- CoP3 (cobalt triphosphide) (space group Im-3), neutral P-on-Co antisite, in the cobalt-rich limit, using a cell of 32 atoms: LAK (remark: doubtful: it includes the strain energy of another functional's geometry) formation energy 4.20 eV